When an O vacancy with added N near the interface of orthorhombic HfO2(100) on amorphous SiO2 (0.3 Å into the orthorhombic HfO2 from interface 1) is calculated with TASK (remark: one site in one model; shallow levels aren't counted; the defect moves or rebonds away from this site; includes a wider rearrangement of the stack; a more oxidized form may be more stable), the stable charge state (EF at VBM of orthorhombic HfO2) is 5 e and the q_stable at EF = E_CBM of orthorhombic HfO2 is -1 e.